First-principles data

* NiSbTe in P213, (001) face, 9.4 Å thick layer: DFT-PBEsol workfunction 4.44 eV
* Sr2Ag3In6 in P-62m, (10-10) face, 14.6 Å thick layer: DFT-r2SCAN workfunction 3.37 eV
* Ag3Ga2 in R-3, (0001) face, 10.7 Å thick layer: DFT (LDA) workfunction 4.22 eV
* PdAuIn in R-3m, (11-20) face, 4.4 Å thick layer: rev-vdW-DF2 workfunction 4.64 eV
* TaMo4S10 in Cm, two-dimensional structure, 1 layer thick: rVV10 workfunction 5.94 eV
* WPt2Cu in P4/mmm, (110) face, 3.9 Å thick layer: SOGGA workfunction 5.06 eV
* Sr3AgIn, slab cut parallel to the (001) plane, ~11 Å thick ({110} of the parent tetragonal lattice): MVS workfunction 2.97 eV
* Ga2Al3O8 in C2/m, (100) surface, 9.0 Å film: DFT-r2SCAN workfunction 7.10 eV
* MgAu2AgAl2 in P-3m1, (10-10) surface, 11.6 Å film: DFT (LDA) workfunction 4.90 eV
* FeGeO3 clinopyroxene in C2/c, (110) surface, 13.0 Å film: DFT-r2SCAN workfunction 4.43 eV
* Sc2AgGa2 in C2/m, (010) surface, 4.2 Å film: DFT-r2SCAN workfunction 3.89 eV
* FePt4 in I4/m, (100) face, 6.1 Å thick layer: HSE12s workfunction 4.98 eV
* RhIn2 in P-62m, (10-10) face, 6.4 Å thick layer: HISS workfunction 4.38 eV
* B19′ TiPd, (010) face, 9.0 Å thick layer: DFT-r2SCAN workfunction 4.18 eV
* TiAu2Al in Fm-3m, (110) face, 6.8 Å thick layer: DFT-r2SCAN workfunction 4.51 eV
* Cu2GaAsSe4 in I-42m, (100) face, 8.5 Å thick layer: DFT-r2SCAN workfunction 4.78 eV
* Au3Ag2In in Pmmn, (100) face, 7.2 Å thick layer: DFT-PBEsol workfunction 4.82 eV
* Cu2Bi2O2SSe in P4mm, sheet, 1 layer: PBEsol+D3(BJ) (remark: doubtful) workfunction 5.75 eV
* MgAgCuIn in F-43m, (110) face, 9.2 Å thick layer: TM (remark: doubtful: the cells may differ in a second way, such as a distortion that only some of them made, so their differences needn't come from the stated change) workfunction 4.17 eV
* Ca5Mg4Y in P4/mmm, (110) surface, 8.2 Å film: DFT-HSE06 workfunction 3.04 eV
* ScZrTi2P2 in I4mm, (100) face, 3.7 Å thick layer: HSE12s workfunction 3.59 eV
* VIr8, (110) film, about 11 Å thick ({100} on the underlying cubic axes), with Rh for the outermost Ir: SOGGA workfunction 4.88 eV
* KNa2 in P63/mmc, (10-10) surface, 12.7 Å film: DFT-HSE06 workfunction 2.42 eV
* ordered InTe0.4Se0.2S0.4 in R-3m, (11-20) face, 4.1 Å thick layer: r2SCAN+SOC workfunction 4.91 eV
* Mg3La3Pt2Pd in P-62m, (10-10) surface, 13.2 Å film: DFT-r2SCAN workfunction 2.66 eV
* Mn2Bi3 in R-3c, (10-11) surface, 8.5 Å film: DFT-HSE06 workfunction 4.11 eV
* BaSr in P-3m1, (10-10) surface, 3.7 Å film: r2SCAN+SOC workfunction 2.41 eV
* tantalum monoxide in Pm-3m, (110) face, 9.9 Å thick layer: DFT-r2SCAN workfunction 3.37 eV
* Ta4ZnGaC2 in P-6m2, (11-20) face, 4.6 Å thick layer: DFT-r2SCAN workfunction 3.77 eV
* Zr3C, slab cut parallel to the (11-20) plane, approximately 8 Å thick, with Hf on the outermost Zr sites: DFT-PBEsol workfunction 3.39 eV
* Ba4Ag2N in P21/m, (010) face, 11.5 Å thick layer: MS-PBEl (remark: doubtful: the cells may differ in a second way, such as a distortion that only some of them made, so their differences needn't come from the stated change) workfunction 2.00 eV
* CaIn2Ge2 in P-3m1, (11-20) face, 6.6 Å thick layer: optB88-vdW workfunction 4.28 eV